Q: What does r2SCAN give for 211 MAX phase Ti2AlC?
A: The free-carrier plasma frequency is 3.95 eV, the rms band velocity at the Fermi level is 5.18 ×10⁵ m/s, the ρ·λ is 16.7 ×10⁻¹⁶ Ω m², the minimum unscreened plasma frequency is 2.23 eV, the maximum plasma energy ħω_p is 4.57 eV and the ρλ product along the best axis is 12.4 ×10⁻¹⁶ Ω m².

Task: estimate the r2SCAN result for Mg3Rh2AgIn3 in P-62m.
Answer: free-carrier plasma frequency 4.46 eV, rms band velocity at the Fermi level 5.97 ×10⁵ m/s, ρ·λ 16.2 ×10⁻¹⁶ Ω m², minimum unscreened plasma frequency 3.86 eV, maximum plasma energy ħω_p 4.73 eV and ρλ product along the best axis 15.8 ×10⁻¹⁶ Ω m²